Relaxed structures from a DFT study of Pd on Al's site in InAl3P4 (P-43m)

They can include metastable forms and reference structures, such as a clean host or a free molecule. Learned potentials proposed many of the starting structures, and made any amorphous part.

A periodic cell (Al17In6P24Pd, charge -1), relaxed in r2SCAN:
48
Lattice="-5.5794 -5.5794 5.5794 -5.5794 5.5794 5.5794 -5.5794 0 -11.1589" pbc="T T T"
P -7.02 -1.391 -9.678
Al -8.358 0.106 -8.351
P -9.644 -1.433 -7.045
P -7.106 1.615 -6.985
Al -8.274 -2.804 -5.65
In -5.614 0.102 -5.627
In -11.126 -5.477 -5.535
In -11.192 -0.112 -5.54
Al -8.465 2.778 -5.509
P -9.633 -3.968 -4.174
P -6.99 -1.447 -4.16
P -9.754 1.384 -4.079
Pd -11.16 -2.798 -2.792
Al -13.927 -0.099 -2.806
Al -8.395 -0.101 -2.774
Al -2.791 -0.011 -2.789
Al -11.161 2.791 -2.79
Al -5.637 2.788 -2.816
P -12.565 1.383 -1.5
P -7.078 1.432 -1.472
P -9.721 4.186 -1.481
P -7.003 -4.105 -1.428
P -9.636 -1.614 -1.405
P -4.112 -1.467 -1.442
In -11.123 -0.111 -0.043
In -5.6 -0.004 -0.01
Al -8.399 2.809 -0.033
Al -8.307 -2.797 0.082
P -9.708 1.439 1.423
P -4.162 1.474 1.43
P -7.047 4.116 1.442
P -9.706 -4.125 1.48
P -12.674 -1.429 1.465
P -6.99 -1.448 1.51
Al -5.527 -2.79 2.815
Al -8.372 0.014 2.79
Al -13.962 0.105 2.773
Al -11.142 2.79 2.777
Al -5.603 2.788 2.806
P -7.036 -4.124 4.102
P -9.75 -1.454 4.069
P -7.035 1.437 4.16
P -4.172 4.129 4.158
Al -8.435 -2.797 5.501
In -11.14 -0.004 5.584
Al -8.342 2.808 5.616
P -7.106 -1.608 6.983
P -9.668 1.432 7.052

A periodic cell (Al17In6P24Pd, charge -1, atomic moments summing to 1.2 μB), relaxed in r2SCAN:
48
Lattice="-5.5794 -5.5794 5.5794 -5.5794 5.5794 5.5794 -5.5794 0 -11.1589" pbc="T T T"
P -7.051 -1.432 -9.682
P -7.119 1.484 -7.051
P -9.717 -1.476 -7
In -5.59 0.059 -5.653
Al -8.328 -2.808 -5.573
Al -8.413 2.771 -5.583
In -11.145 -5.519 -5.51
In -11.195 -0.063 -5.512
P -6.994 -1.43 -4.153
P -9.622 -4.094 -4.103
P -9.724 1.439 -4.109
Pd -11.163 -2.825 -2.791
Al -8.348 -0.007 -2.797
Al -2.79 0.009 -2.789
Al -11.163 2.79 -2.79
P -7 -4.129 -1.463
P -9.636 -1.495 -1.505
P -4.121 -1.457 -1.46
P -12.598 1.439 -1.467
P -7.027 1.471 -1.469
P -9.689 4.141 -1.48
In -11.122 -0.065 -0.071
Al -8.342 -2.782 -0.02
In -5.595 -0.003 -0.008
Al -8.374 2.801 -0.013
P -9.688 -4.121 1.433
P -12.603 -1.475 1.42
P -9.703 1.44 1.428
P -7.032 -1.455 1.469
P -4.163 1.449 1.463
P -7.039 4.126 1.46
Al -11.15 -2.79 2.761
Al -5.593 -2.79 2.819
Al -13.907 0.003 2.756
Al -8.37 0.009 2.79
Al -2.835 0.004 2.824
Al -11.147 2.791 2.764
Al -5.597 2.79 2.816
P -9.708 -1.457 4.109
P -7.054 -4.119 4.151
P -7.041 1.441 4.155
P -4.166 4.145 4.15
Al -8.4 -2.78 5.603
In -11.145 -0.003 5.583
Al -8.368 2.801 5.597
P -9.718 1.471 7.049
P -7.105 -1.489 7.083
Al -8.394 -0.005 8.376

A periodic cell (Al17In6P24Pd, charge +1), relaxed in r2SCAN:
48
Lattice="-5.5794 -5.5794 5.5794 -5.5794 5.5794 5.5794 -5.5794 0 -11.1589" pbc="T T T"
P -7.071 -1.41 -9.655
P -7.175 1.559 -7.067
P -9.728 -1.458 -6.987
In -5.547 0.113 -5.682
Al -8.286 -2.742 -5.598
In -11.205 -5.464 -5.46
In -11.2 -0.076 -5.483
Al -8.471 2.839 -5.539
P -6.963 -1.388 -4.185
P -9.58 -4.021 -4.061
P -9.745 1.445 -4.103
P -12.718 -1.526 -3.995
Al -8.32 0.021 -2.851
Pd -11.171 -2.849 -2.785
Al -2.796 0.013 -2.78
Al -11.17 2.818 -2.781
Al -14.021 0.025 -2.709
P -9.624 -1.537 -1.565
P -6.96 -4.117 -1.462
P -4.116 -1.454 -1.457
P -12.593 1.447 -1.455
P -7.047 1.468 -1.472
P -9.685 4.162 -1.486
In -11.136 -0.079 -0.081
Al -8.306 -2.824 -0.012
In -5.609 -0.008 -0.022
Al -8.374 2.807 -0.012
P -9.688 -4.097 1.438
P -12.607 -1.458 1.429
P -9.693 1.417 1.407
P -7.044 -1.45 1.457
P -4.22 1.46 1.48
P -7.054 4.128 1.475
Al -11.119 2.801 2.744
Al -11.152 -2.788 2.783
Al -5.606 -2.785 2.815
Al -13.863 0.013 2.808
Al -8.379 -0.008 2.798
Al -2.89 0.018 2.794
Al -5.641 2.798 2.855
P -9.711 -1.453 4.139
P -7.067 -4.094 4.164
P -7.068 1.415 4.194
P -4.217 4.189 4.202
Al -8.451 -2.822 5.614
In -11.144 -0.007 5.613
Al -8.381 2.809 5.614
P -9.713 1.471 7.071

A periodic cell (Al17In6P24Pd, charge +1, atomic moments summing to 1.2 μB), relaxed in r2SCAN:
48
Lattice="-5.5794 -5.5794 5.5794 -5.5794 5.5794 5.5794 -5.5794 0 -11.1589" pbc="T T T"
P -7.035 -1.428 -9.687
P -9.681 -1.44 -7.045
P -7.078 1.544 -7.02
Al -8.314 -2.757 -5.627
In -11.162 -0.048 -5.567
In -5.553 0.052 -5.607
Al -8.427 2.824 -5.531
P -7.004 -1.439 -4.155
P -9.668 -4.033 -4.135
P -9.731 1.426 -4.11
Pd -11.162 -2.793 -2.787
Al -13.957 -0.029 -2.758
Al -8.363 -0.026 -2.821
Al -2.79 -0.013 -2.791
Al -11.162 2.798 -2.789
Al -5.607 2.786 -2.79
P -4.113 -1.467 -1.454
P -12.593 1.427 -1.467
P -7.062 1.437 -1.465
P -9.705 4.148 -1.472
P -6.999 -4.114 -1.443
P -9.666 -1.544 -1.45
Al -8.321 -2.83 0.047
In -11.153 -0.044 -0.014
In -5.593 -0.018 -0.018
Al -8.376 2.795 -0.014
P -9.692 1.434 1.433
P -4.166 1.464 1.441
P -9.705 -4.117 1.474
P -7.021 -1.456 1.47
P -12.64 -1.434 1.465
P -7.044 4.115 1.453
Al -5.557 -2.795 2.787
Al -13.939 0.046 2.819
Al -8.37 -0.009 2.79
Al -2.803 0.047 2.759
Al -11.137 2.788 2.772
Al -5.606 2.786 2.808
P -7.038 -4.118 4.107
P -9.719 -1.459 4.107
P -7.048 1.432 4.151
P -4.159 4.137 4.155
Al -8.419 -2.83 5.533
In -5.606 -5.528 5.602
In -11.146 -0.016 5.592
Al -8.364 2.793 5.596
P -7.075 -1.543 7.031
P -9.68 1.435 7.044

A periodic cell (Al17In6P24Pd, charge +3), relaxed in r2SCAN:
48
Lattice="-5.5794 -5.5794 5.5794 -5.5794 5.5794 5.5794 -5.5794 0 -11.1589" pbc="T T T"
P -7.062 -1.442 -9.675
P -7.103 1.535 -7.088
P -9.755 4.173 -6.981
Al -8.333 -2.714 -5.594
In -5.519 0.063 -5.627
In -11.17 -0.021 -5.545
Al -8.427 2.861 -5.544
P -7.003 -1.405 -4.158
P -9.73 1.459 -4.12
P -9.674 -4.03 -4.032
P -12.679 -1.523 -4.031
Al -8.323 0.048 -2.855
Pd -11.172 -2.774 -2.764
Al -2.797 -0.002 -2.783
Al -11.171 2.811 -2.779
Al -14.008 0.041 -2.707
P -6.989 -4.111 -1.455
P -9.648 -1.526 -1.53
P -4.12 -1.456 -1.459
P -7.048 1.472 -1.457
P -9.698 4.133 -1.463
P -12.615 1.463 -1.436
Al -8.31 -2.845 0.036
In -11.167 -0.02 -0.018
In -5.602 -0.023 -0.029
Al -8.367 2.798 0.008
In -0.08 0.061 0.059
P -9.685 1.431 1.433
P -9.702 -4.103 1.466
P -12.613 -1.445 1.454
P -7.042 -1.443 1.461
P -4.191 1.473 1.473
P -7.052 4.126 1.474
Al -2.858 -0.005 2.746
Al -11.159 -2.783 2.8
Al -5.595 -2.788 2.795
Al -8.376 -0.009 2.798
Al -11.136 2.797 2.755
Al -5.625 2.801 2.843
Al -13.904 -0.007 2.853
P -7.056 -4.101 4.133
P -9.708 -1.446 4.132
P -4.148 -1.448 4.147
P -7.068 1.429 4.167
Al -8.441 -2.841 5.564
In -11.147 -0.023 5.62
Al -8.387 2.795 5.59
P -9.706 1.467 7.053

A periodic cell (Al17In6P24Pd, charge -3), relaxed in r2SCAN:
48
Lattice="-5.5794 -5.5794 5.5794 -5.5794 5.5794 5.5794 -5.5794 0 -11.1589" pbc="T T T"
P -7.024 -1.447 -9.704
Al -8.35 0 -8.3
P -7.035 1.457 -7.069
P -9.702 -1.492 -7.011
In -5.65 0.01 -5.63
Al -8.346 2.704 -5.627
Al -8.375 -2.876 -5.548
In -11.196 -0.057 -5.535
P -9.685 -4.125 -4.108
P -7.035 -1.477 -4.113
P -9.705 1.437 -4.12
Pd -11.152 -2.808 -2.802
Al -5.593 -2.794 -2.791
Al -2.784 0.01 -2.795
Al -11.154 2.763 -2.797
Al -8.39 -0.034 -2.746
P -7.036 -4.137 -1.46
P -9.678 -1.486 -1.481
P -4.123 -1.454 -1.458
P -12.597 1.432 -1.475
P -7.015 1.475 -1.467
P -9.697 4.128 -1.474
In -11.101 -0.059 -0.063
Al -8.388 -2.744 -0.031
In -16.648 0.01 0.028
In -5.581 0.008 0.005
Al -8.374 2.802 -0.017
P -9.698 -4.145 1.429
P -12.6 -1.489 1.416
P -4.107 1.441 1.448
P -7.024 4.128 1.446
P -7.024 -1.456 1.475
P -9.708 1.471 1.454
Al -11.146 -2.789 2.746
Al -13.951 0.001 2.706
Al -5.581 -2.79 2.819
Al -8.36 0.028 2.782
Al -5.554 2.784 2.775
P -7.03 -4.144 4.139
P -9.698 -1.456 4.087
P -7.016 1.473 4.112
P -4.107 4.097 4.093
Al -8.338 -2.742 5.596
In -11.143 0.005 5.557
Al -8.351 2.801 5.584
P -7.041 -1.484 7.04
P -9.713 1.473 7.031
Al -8.333 -0.035 8.306

A periodic cell (Al17In6P24Pd, charge -2, atomic moments summing to 0.6 μB), relaxed in r2SCAN:
48
Lattice="-5.5794 -5.5794 5.5794 -5.5794 5.5794 5.5794 -5.5794 0 -11.1589" pbc="T T T"
P -7.016 -1.422 -9.695
Al -8.35 0.051 -8.334
P -9.664 -1.467 -7.036
P -7.072 1.518 -7.022
In -11.098 -5.528 -5.553
Al -8.32 -2.847 -5.606
In -5.623 0.051 -5.625
Al -8.404 2.732 -5.569
In -11.187 -0.088 -5.547
P -9.65 -4.063 -4.154
P -7.008 -1.47 -4.142
P -9.728 1.403 -4.101
Pd -11.152 -2.808 -2.799
Al -8.386 -0.073 -2.763
Al -2.783 -0.006 -2.797
Al -11.152 2.773 -2.797
Al -5.601 2.784 -2.83
P -4.113 -1.464 -1.453
P -12.576 1.403 -1.494
P -7.042 1.448 -1.471
P -9.706 4.155 -1.481
P -7.014 -4.123 -1.446
P -9.647 -1.543 -1.436
In -11.11 -0.086 -0.053
Al -8.34 -2.77 0.025
In -5.587 -0.004 -0.004
Al -8.382 2.803 -0.029
P -12.636 -1.464 1.435
P -9.703 1.453 1.434
P -4.131 1.456 1.431
P -7.029 4.119 1.438
P -9.693 -4.135 1.453
P -7.001 -1.457 1.494
Al -13.951 0.05 2.737
Al -5.546 -2.795 2.814
Al -8.363 0.018 2.783
Al -11.152 2.784 2.779
Al -5.574 2.782 2.786
P -7.032 -4.135 4.112
P -9.723 -1.461 4.069
P -7.022 1.452 4.133
P -4.136 4.107 4.124
Al -8.384 -2.77 5.541
In -11.135 -0.004 5.564
Al -8.342 2.802 5.597
P -7.074 -1.541 6.999
P -9.684 1.448 7.037
Al -8.338 -0.073 8.326

A periodic cell (Al17In6P24Pd, atomic moments summing to 0.6 μB), relaxed in r2SCAN:
48
Lattice="-5.5794 -5.5794 5.5794 -5.5794 5.5794 5.5794 -5.5794 0 -11.1589" pbc="T T T"
P -7.038 -1.399 -9.67
P -9.684 -1.448 -7.022
P -7.16 1.578 -7.001
In -5.571 0.107 -5.651
Al -8.264 -2.768 -5.639
In -11.159 -5.473 -5.507
In -11.184 -0.092 -5.512
Al -8.47 2.815 -5.51
P -6.971 -1.417 -4.173
P -9.576 -4.005 -4.149
P -9.746 1.417 -4.086
Pd -11.16 -2.918 -2.787
Al -13.957 -0.042 -2.757
Al -8.36 -0.045 -2.812
Al -2.788 0.001 -2.785
Al -11.157 2.81 -2.786
Al -5.596 2.789 -2.8
P -9.652 -1.576 -1.497
P -12.566 1.419 -1.482
P -7.058 1.445 -1.475
P -9.692 4.175 -1.481
P -6.977 -4.11 -1.446
P -4.112 -1.458 -1.448
In -11.124 -0.09 -0.06
Al -8.317 -2.808 0.02
In -5.6 -0.005 -0.012
Al -8.376 2.806 -0.021
P -9.694 1.428 1.415
P -9.69 -4.109 1.461
P -7.019 -1.455 1.475
P -12.628 -1.444 1.452
P -4.18 1.468 1.454
P -7.041 4.124 1.46
Al -5.562 -2.791 2.808
Al -8.366 0.003 2.793
Al -13.903 0.058 2.788
Al -2.831 0.058 2.799
Al -11.124 2.795 2.76
Al -5.613 2.79 2.829
P -7.046 -4.108 4.13
P -9.714 -1.456 4.11
P -7.043 1.424 4.18
P -4.186 4.157 4.177
Al -8.419 -2.806 5.571
In -11.135 -0.005 5.595
Al -8.357 2.808 5.614
P -7.086 -1.57 7.087
P -9.68 1.445 7.062

A periodic cell (Al17In6P24Pd, atomic moments summing to 1.8 μB), relaxed in r2SCAN:
48
Lattice="-5.5794 -5.5794 5.5794 -5.5794 5.5794 5.5794 -5.5794 0 -11.1589" pbc="T T T"
In -5.587 0.007 -11.144
P -7.042 -1.451 -9.693
P -9.705 -1.458 -7.027
P -7.047 1.452 -7.024
P -9.709 4.13 -7.026
Al -8.364 -2.781 -5.572
In -11.158 -0.007 -5.569
In -5.566 0.005 -5.589
Al -8.372 2.796 -5.576
P -9.693 -4.122 -4.12
P -7.026 -1.448 -4.124
P -9.707 1.459 -4.121
Pd -11.157 -2.791 -2.78
Al -13.948 0.005 -2.772
Al -8.364 0.008 -2.799
Al -2.788 0.004 -2.786
Al -11.159 2.794 -2.785
P -9.685 -1.452 -1.455
P -4.12 -1.454 -1.455
P -7.033 1.46 -1.456
P -9.693 4.125 -1.458
P -7.022 -4.125 -1.448
P -12.611 1.46 -1.447
Al -8.361 -2.794 0.003
In -11.154 -0.007 -0.006
In -5.583 -0.003 -0.003
Al -8.363 2.794 0.002
P -9.7 -4.121 1.456
P -12.609 -1.455 1.456
P -7.035 -1.45 1.461
P -9.697 1.456 1.454
P -4.136 1.455 1.457
P -7.033 4.128 1.462
Al -11.152 -2.787 2.79
Al -5.582 -2.789 2.796
Al -13.94 0.006 2.796
Al -8.367 0.004 2.794
Al -2.797 0.006 2.792
Al -11.155 2.789 2.789
Al -5.583 2.791 2.799
P -7.036 -4.121 4.132
P -9.696 -1.453 4.126
P -7.038 1.456 4.135
Al -8.372 -2.795 5.588
In -11.149 -0.003 5.585
Al -8.371 2.793 5.587
P -7.044 -1.452 7.043
P -9.702 1.458 7.044

A periodic cell (Al17In6P24Pd, charge +2, atomic moments summing to 0.6 μB), relaxed in r2SCAN:
48
Lattice="-5.5794 -5.5794 5.5794 -5.5794 5.5794 5.5794 -5.5794 0 -11.1589" pbc="T T T"
P -7.065 -1.428 -9.666
P -7.131 1.542 -7.076
P -9.727 -1.452 -7.003
Al -8.314 -2.727 -5.594
In -5.529 0.083 -5.649
In -11.224 -5.496 -5.497
In -11.182 -0.045 -5.52
Al -8.444 2.852 -5.543
P -6.985 -1.399 -4.169
P -9.737 1.453 -4.115
P -9.635 -4.031 -4.05
P -12.697 -1.52 -4.019
Al -8.322 0.038 -2.856
Pd -11.172 -2.8 -2.774
Al -2.798 0.003 -2.781
Al -11.17 2.815 -2.78
Al -14.013 0.036 -2.706
P -6.975 -4.116 -1.456
P -9.638 -1.526 -1.543
P -4.12 -1.455 -1.456
P -7.049 1.468 -1.464
P -9.691 4.146 -1.473
P -12.604 1.457 -1.443
Al -8.308 -2.837 0.014
In -11.153 -0.044 -0.045
In -5.607 -0.015 -0.023
Al -8.37 2.802 -0.001
P -12.61 -1.449 1.443
P -9.688 1.425 1.422
P -9.695 -4.098 1.455
P -7.044 -1.448 1.46
P -4.205 1.464 1.476
P -7.052 4.127 1.474
Al -11.157 -2.786 2.794
Al -5.601 -2.788 2.803
Al -13.886 0.005 2.835
Al -8.377 -0.009 2.799
Al -2.871 0.006 2.765
Al -11.128 2.798 2.753
Al -5.633 2.799 2.847
P -7.064 -4.097 4.146
P -9.709 -1.451 4.135
P -7.069 1.423 4.18
P -4.192 4.178 4.188
Al -8.447 -2.834 5.588
In -11.146 -0.015 5.615
Al -8.386 2.802 5.602
P -9.709 1.467 7.062

A periodic cell (Al35In12P48Pd, charge -1, atomic moments summing to 1.2 μB), relaxed in r2SCAN:
96
Lattice="5.5794 11.1589 5.5794 5.5794 5.5794 -11.1589 -5.5794 11.1589 -5.5794" pbc="T T T"
In 0.033 16.806 -16.668
Al 2.787 11.152 -13.938
Al -0.004 13.966 -13.943
P 4.124 12.598 -12.598
P 1.452 15.299 -12.611
In -0.003 11.174 -11.163
Al 2.782 13.95 -11.165
In -0.041 16.804 -11.222
Al 2.82 19.536 -11.164
In 5.58 22.331 -11.151
In 5.546 11.1 -11.096
P 4.045 9.663 -9.681
P 1.445 12.633 -9.704
P -1.457 15.303 -9.718
P 4.136 15.274 -9.713
P 1.459 18.193 -9.723
P 7.048 18.189 -9.685
P 4.141 20.866 -9.693
P 7.039 23.78 -9.686
Pd 5.581 8.383 -8.38
Al 2.765 11.142 -8.391
Al -2.789 11.161 -8.365
Al 5.585 13.928 -8.374
Al -0.007 13.964 -8.389
Al 2.786 16.73 -8.393
Al 8.382 16.729 -8.351
Al 0.004 19.525 -8.389
Al 5.579 19.53 -8.368
Al 2.787 22.316 -8.376
P 4.059 7.071 -7.087
P 7.115 9.655 -7.061
P -1.45 12.626 -7.051
P 4.122 12.593 -7.053
P 4.108 18.192 -7.053
P 1.428 9.707 -7.034
P 1.462 15.279 -7.045
P 7.03 15.274 -7.032
P 9.698 18.195 -7.014
P 1.451 20.862 -7.037
P 7.014 20.863 -7.042
P 4.109 23.784 -7.041
In 5.617 11.096 -5.652
Al 2.782 2.795 -5.573
In -0.004 5.58 -5.575
Al -2.792 8.372 -5.57
Al 2.773 8.355 -5.598
In -0.013 11.164 -5.578
Al -2.771 13.936 -5.56
Al 2.796 13.928 -5.596
Al 8.376 13.951 -5.571
In 0.018 16.747 -5.587
In 5.564 16.735 -5.589
Al 2.793 19.531 -5.584
Al 8.339 19.538 -5.57
P 4.132 9.694 -4.154
P 1.457 7.024 -4.111
P -1.437 9.682 -4.117
P -4.048 12.641 -4.073
P 1.468 12.607 -4.124
P 7.027 12.598 -4.141
P -1.421 15.289 -4.131
P 4.115 15.269 -4.133
P 9.702 15.3 -4.121
P 1.467 18.204 -4.117
P 7.009 18.183 -4.129
P 4.122 20.869 -4.129
Al -0.001 2.788 -2.766
Al 2.781 5.564 -2.78
Al 0.003 8.342 -2.777
Al 2.797 11.131 -2.805
Al -2.764 11.155 -2.794
Al 0.013 13.943 -2.79
Al 5.572 13.928 -2.8
Al -2.762 16.718 -2.772
Al 2.791 16.729 -2.79
Al 8.343 16.739 -2.778
Al 0.018 19.544 -2.773
Al 5.57 19.523 -2.792
P 4.129 7.034 -1.468
P 1.467 9.683 -1.454
P -1.429 12.608 -1.453
P 4.106 12.608 -1.466
P 7.009 15.262 -1.456
P -1.443 18.214 -1.457
P 4.11 18.194 -1.456
P 1.454 4.117 -1.429
P 1.457 15.284 -1.446
P 1.457 20.887 -1.432
Al 2.795 8.348 0.007
In 0.022 11.155 0
In 5.575 11.163 -0.002
Al 2.79 13.944 0.007
P 1.467 7.01 1.463
P 4.131 9.697 1.458
P 7.029 12.616 1.463
P 4.125 15.277 1.462

A periodic cell (Al35In12P48Pd, charge +1), relaxed in r2SCAN:
96
Lattice="5.5794 11.1589 5.5794 5.5794 5.5794 -11.1589 -5.5794 11.1589 -5.5794" pbc="T T T"
P 1.538 18.264 -15.182
Al 2.793 11.157 -13.934
Al -0.005 13.971 -13.941
P 4.133 12.578 -12.564
P 1.458 15.302 -12.608
In -0.009 16.831 -11.234
In 5.577 5.675 -11.073
In 5.581 11.099 -11.079
Al 2.79 13.959 -11.15
Al 2.871 19.5 -11.138
P 1.432 12.639 -9.707
P 7.05 12.595 -9.683
P -1.46 15.338 -9.747
P 4.139 15.283 -9.705
P 1.464 18.204 -9.719
P 4.144 20.881 -9.69
P 7.042 23.791 -9.674
P 4.009 9.634 -9.648
Pd 5.579 8.421 -8.38
Al -2.805 11.185 -8.358
Al 2.721 11.175 -8.351
Al 5.586 13.943 -8.37
Al -0.009 13.998 -8.387
Al 2.791 16.735 -8.385
Al 8.382 16.735 -8.352
Al 0.007 19.532 -8.381
Al 5.579 19.53 -8.367
Al 2.78 22.317 -8.374
P 4.056 7.117 -7.129
P 7.148 9.614 -7.078
P 4.125 12.596 -7.054
P 4.102 18.209 -7.053
P 1.398 9.722 -7.03
P -1.464 12.646 -7.039
P 1.465 15.288 -7.04
P 7.031 15.285 -7.034
P 9.694 18.217 -7.011
P 1.443 20.873 -7.037
P 7.008 20.883 -7.039
P 4.105 23.794 -7.05
In 5.592 11.091 -5.663
Al -2.798 8.389 -5.552
Al 2.745 8.414 -5.59
In -0.024 11.191 -5.561
Al 2.795 13.94 -5.589
Al -2.746 14.001 -5.565
Al 8.367 13.954 -5.585
In 5.539 16.732 -5.609
In 0.041 16.777 -5.588
Al 2.782 19.546 -5.583
Al 8.288 19.514 -5.59
In 5.555 22.343 -5.584
P 4.134 9.699 -4.151
P 7.029 12.582 -4.169
P 1.454 7.029 -4.135
P -1.436 9.695 -4.105
P 1.472 12.614 -4.123
P -1.39 15.302 -4.129
P 4.11 15.281 -4.131
P 9.695 15.304 -4.121
P 1.467 18.229 -4.101
P 6.967 18.194 -4.137
P 4.099 20.891 -4.124
Al -0.003 2.798 -2.774
Al 2.793 5.595 -2.789
Al 0.015 8.351 -2.76
Al 2.805 11.152 -2.798
Al 5.568 13.931 -2.823
Al 0.041 13.956 -2.78
Al -2.723 16.738 -2.805
Al 2.788 16.744 -2.786
Al 8.308 16.744 -2.835
Al 5.536 19.543 -2.792
Al 0.009 19.564 -2.762
Al -2.729 11.157 -2.741
P 4.132 7.045 -1.462
P 1.484 9.69 -1.452
P 4.122 12.62 -1.462
P 7.012 15.282 -1.472
P 1.457 4.132 -1.437
P -1.387 12.605 -1.437
P 1.473 15.294 -1.438
P -1.438 18.209 -1.441
P 4.099 18.214 -1.446
P 1.448 20.922 -1.397
Al 2.804 8.358 0.012
In 0.053 11.145 0.023
In 5.578 11.174 0.004
Al 2.8 13.95 0.011
Al 8.36 13.967 -0.011
In 5.561 16.744 -0.009
In 0.019 16.756 0.016
P 4.133 9.709 1.463
P 1.479 12.621 1.48
P 7.032 12.64 1.459
P 4.13 15.289 1.465

A periodic cell (Al35In12P48Pd, charge -3), relaxed in r2SCAN:
96
Lattice="5.5794 11.1589 5.5794 5.5794 5.5794 -11.1589 -5.5794 11.1589 -5.5794" pbc="T T T"
Al 0.003 13.96 -13.948
Al 2.772 22.272 -13.89
P 1.447 15.302 -12.621
P 4.108 18.188 -12.627
In 0.018 11.157 -11.172
Al 2.772 13.948 -11.184
In -0.076 16.782 -11.219
Al 2.76 19.572 -11.195
In 5.564 22.32 -11.156
Al 2.821 8.407 -11.122
In 5.505 11.098 -11.11
Al -2.796 13.939 -11.142
P 4.114 9.658 -9.676
P 1.456 12.623 -9.71
P 7.031 12.575 -9.699
P -1.457 15.265 -9.693
P 4.127 15.267 -9.715
P 1.45 18.181 -9.73
P 4.13 20.848 -9.694
Al 0.023 8.351 -8.37
Pd 5.582 8.353 -8.371
Al 2.813 11.108 -8.434
Al -0.002 13.932 -8.387
Al 5.579 13.913 -8.374
Al 2.775 16.726 -8.396
Al -0.006 19.505 -8.395
Al 5.581 19.527 -8.372
Al 2.793 22.315 -8.375
Al 8.363 22.308 -8.364
Al 2.81 5.586 -8.301
Al 8.383 16.726 -8.345
P 4.094 7.054 -7.066
P 7.052 9.665 -7.063
P -1.437 12.598 -7.063
P 1.471 9.682 -7.041
P 4.128 12.576 -7.046
P 1.462 15.265 -7.041
P 7.033 15.261 -7.031
P 4.116 18.177 -7.05
P 9.708 18.177 -7.012
P 1.452 20.847 -7.046
P 7.031 20.839 -7.047
P 4.118 23.775 -7.035
In 0.012 5.567 -5.565
Al 2.804 8.29 -5.605
In -0.001 11.128 -5.602
In 5.651 11.1 -5.632
Al -2.802 13.868 -5.552
Al 2.803 13.91 -5.599
Al 8.39 13.951 -5.556
In -0.007 16.709 -5.577
In 5.592 16.739 -5.573
Al 2.793 19.514 -5.588
In -5.504 11.198 -5.525
P 4.133 9.684 -4.155
P 1.456 7.009 -4.087
P -1.432 9.668 -4.129
P -4.093 12.627 -4.098
P 1.457 12.592 -4.132
P 7.033 12.619 -4.112
P -1.46 15.264 -4.122
P 4.126 15.26 -4.135
P 9.714 15.3 -4.117
P 1.466 18.169 -4.132
P 7.05 18.177 -4.116
P 4.141 20.842 -4.142
Al -2.807 11.166 -2.857
Al 0.003 2.77 -2.76
Al 2.772 5.53 -2.77
Al -0.004 8.336 -2.785
Al 2.793 11.115 -2.815
Al -0.012 13.927 -2.797
Al 5.574 13.924 -2.78
Al 2.795 16.71 -2.79
Al 0.02 19.519 -2.792
Al 2.807 22.286 -2.789
P -1.466 7.035 -1.467
P 4.118 7.017 -1.46
P 1.456 9.683 -1.451
P 4.102 12.586 -1.463
P 1.446 15.269 -1.45
P -1.445 18.213 -1.465
P 4.129 18.169 -1.463
P 1.463 20.841 -1.469
P 1.447 4.1 -1.418
P 7.011 15.247 -1.446
Al 2.774 8.332 0.012
In 5.578 11.146 -0.001
In -0.011 11.163 -0.017
Al 2.788 13.935 0.005
Al 2.802 19.517 -0.009
P 4.121 9.685 1.454
P 1.463 12.595 1.462
P 7.036 12.588 1.468
P 4.123 15.264 1.464
P 1.459 18.191 1.452

A periodic cell (Al35In12P48Pd, charge -2, atomic moments summing to 0.6 μB), relaxed in r2SCAN:
96
Lattice="5.5794 11.1589 5.5794 5.5794 5.5794 -11.1589 -5.5794 11.1589 -5.5794" pbc="T T T"
Al 2.787 11.162 -13.947
Al 0.001 13.985 -13.948
Al 2.772 22.245 -13.907
P 4.11 12.619 -12.612
P 1.45 15.323 -12.617
In 0.011 11.172 -11.168
Al 2.773 13.957 -11.176
In -0.058 16.809 -11.21
In 5.571 22.33 -11.154
In 5.516 11.088 -11.125
Al 2.805 19.546 -11.142
P 4.086 9.62 -9.724
P 1.472 12.613 -9.707
P 7.032 12.561 -9.697
P -1.45 15.284 -9.707
P 4.132 15.261 -9.705
P 1.462 18.179 -9.703
P 7.039 18.178 -9.694
P 4.145 20.866 -9.681
P 7.033 23.784 -9.697
Pd 5.583 8.354 -8.372
Al 2.809 11.085 -8.422
Al 0.01 13.94 -8.402
Al 5.582 13.904 -8.37
Al 2.785 16.716 -8.381
Al 0.002 19.515 -8.381
Al 5.579 19.527 -8.37
Al 2.79 22.321 -8.371
Al 2.804 5.624 -8.32
P -1.429 12.609 -7.082
P 7.013 20.863 -7.062
P 4.066 7.105 -7.02
P 7.081 9.611 -7.024
P 1.446 9.691 -7.031
P 4.124 12.563 -7.049
P 1.465 15.257 -7.039
P 7.03 15.263 -7.035
P 4.119 18.178 -7.049
P 9.693 18.185 -7.039
P 1.453 20.858 -7.034
P 4.122 23.787 -7.044
Al 2.791 2.795 -5.576
In 0.008 5.588 -5.574
Al 2.763 8.331 -5.561
Al -2.792 8.374 -5.582
In 5.635 11.08 -5.628
In -0.007 11.152 -5.593
Al -2.765 13.912 -5.601
Al 2.802 13.906 -5.593
Al 8.387 13.959 -5.561
In 0.007 16.722 -5.582
In 5.582 16.731 -5.575
Al 2.797 19.519 -5.588
Al 8.354 19.553 -5.594
In -5.527 11.235 -5.532
P 1.435 7.025 -4.076
P -1.451 9.697 -4.127
P 4.128 9.692 -4.131
P 1.463 12.596 -4.117
P 7.033 12.613 -4.128
P -4.062 12.684 -4.137
P -1.439 15.27 -4.133
P 4.12 15.26 -4.13
P 9.709 15.325 -4.12
P 1.462 18.192 -4.126
P 7.032 18.187 -4.133
P 4.132 20.856 -4.14
Al -0.004 2.781 -2.778
Al 2.78 5.552 -2.782
Al -0.023 8.355 -2.779
Al 2.794 11.126 -2.792
Al -2.805 11.2 -2.836
Al -0.002 13.934 -2.791
Al 5.584 13.935 -2.787
Al 2.789 16.723 -2.793
Al 0.008 19.524 -2.778
Al 5.588 19.518 -2.796
Al 2.797 22.306 -2.799
P 4.125 7.021 -1.462
P -1.452 12.611 -1.452
P 4.106 12.61 -1.462
P 7.023 15.275 -1.452
P -1.464 18.197 -1.465
P 4.115 18.19 -1.464
P 1.454 20.869 -1.458
P 1.451 4.113 -1.447
P 1.453 9.678 -1.446
P 1.451 15.279 -1.45
Al 2.778 8.326 0.011
In -0.003 11.151 -0.005
In 5.572 11.157 -0.002
Al 2.785 13.943 0.009
P 4.125 9.68 1.449
P 7.033 12.609 1.454
P 4.124 15.282 1.454
Al 2.799 11.138 2.797
